First-principles data

formula & system & method & remark & result \\
\hline
Hf(NMe2)4 adsorbed on bare C54-TiSi2(001) & intact molecule, surface coverage 0.64 nm^-2 & rev-vdW-DF2 & the thin slab distorts; the surface is metastable, as it has a lower form & min. d(N–Ti), adsorbate N to surface Ti 2.12 Å \\
SiMe3(NHSiMe3) adsorbed on TiN(111), with a full layer of O in the places of the next N & intact molecule, surface coverage 0.68 nm^-2 & rev-vdW-DF2 & an idealized termination; a bond of the surface opens & min. d(N–Ti), adsorbate N to surface Ti 2.15 Å \\
(3-aminopropyl)triethoxysilane adsorbed on hydroxylated anatase TiO2(001), with 4.7 terminal OH per nm² & intact molecule, surface coverage 0.78 nm^-2 & r2SCAN+rVV10 & the real surface's reconstruction is left out & min. d(N–Ti), adsorbate N to surface Ti 2.25 Å; shortest O-H···O hydrogen bond length, from surface H to acceptor O 1.72 Å; largest change in d(Si–O) from the free to the adsorbed molecule 0.036 Å; largest change in d(C–O) from the free to the adsorbed molecule 0.019 Å; largest change in d(C–N) from the free to the adsorbed molecule 0.017 Å \\